Task: estimate the DFT (PBEsol) result for the (10-10) surface plane of hexagonal Zr5RuSb3 (P63/mcm, hexagonal).
Answer: surface energy γ 1.08 J m-2

Q: What does HSE06+D3 give for trigonal Ge2As2Te5 (P-3m1, trigonal)?
A: The calculated direct band gap is 0.21 eV, the calculated Eg (with SOC) is 0.00 eV, the mass per unit volume is 6.77 g/cm^3 and the E_hull (compound itself excluded from the hull) is 14 meV per atom.
In experiments on it, the density is 6.3 g/cm³ (trigonal, X-ray density).

Task: estimate the hybrid DFT (HSE06) result for cubic Ga4SbAs3 (P-43m, cubic).
Answer: calculated direct band gap 0.83 eV
Experiment gives GaAs0.75Sb0.25 (alloy, F-43m) a band gap of 1.08 eV (film, 300 K, photoemission).

Task: estimate the DFT (r2SCAN) result for orthorhombic CaTiO3 (Pnma, orthorhombic).
Answer: ε_STH − ε_VBM 1.34 eV and energy gain upon hole self-trapping 0.479 eV

Task: estimate the a search for surface states (r²SCAN+rVV10) result for Ag2CdSnSe2S2 (Pc).
Answer: calculated part of the energy gap Eg taken up by surface states 0.04 eV, calculated energy by which filled surface states extend into the bandgap 0.04 eV and calculated in-gap extent of unoccupied surface states below the bulk CBM 0.00 eV

Task: estimate the DFT (r2SCAN) result for the (100) surface of ThCu4Al8 (I4/mmm).
Answer: Ead of F using r²SCAN -2.249 eV

Task: estimate the DFT (r2SCAN) result for the (11-20) surface plane of hexagonal TaRu5 (P-62m, hexagonal).
Answer: surface energy γ 2.73 J m-2

Task: estimate the r²SCAN+rVV10 result for Cs2Cu2SnTe4 (Ibam).
Answer: mean atomic volume 34.0 Å3/atom